LDA against the same mixture relaxed again predicts that Mg2HfN2 (space group P-3m1) (compare: mixture) has an energy above the competing phase assemblage in the local-density approximation of 80 meV atom⁻¹.